Cs₂BaCaH₆ (Fm3̄m) was studied in r2SCAN, where its enthalpy of formation equals -0.46 eV/atom.
ZnAlAsTe (P-421m) was studied in r2SCAN, where its density equals 4.78 g/cm³, its energy relative to competing phases equals 45 meV atom⁻¹ and its cohesive energy equals 3.10 eV/atom.
NbIn32Sn16Te15 (P2) was studied in r²SCAN+rVV10, where its density equals 5.63 g/cm³ and its cohesive energy equals 3.00 eV/atom.
Within r2SCAN, Ca₂ErTaO₆ (Pc) is found to have an electronic contribution to the dielectric constant of 3.95, a lowest optical phonon frequency at Γ of 65 cm^-1 and a maximum zone-center phonon frequency with LO-TO splitting of 757 cm^-1.
the Ac₅Ge₃(112̄2) surface (P6₃/mcm) was studied in r²SCAN+rVV10, where its WF equals 2.94 eV.
The (113) surface of Pd7Se2 (P21/c) was studied in r2SCAN, where its WF equals 4.99 eV.
the A15 Mo₃Os(221) surface was studied in r2SCAN, where its surface energy σ equals 3.29 J/m^2.
Si2O(BO3)2 (P321) was studied in r2SCAN, where its density equals 1.86 g/cm³, its energy relative to competing phases equals 33 meV atom⁻¹ and its cohesive energy equals 6.55 eV/atom.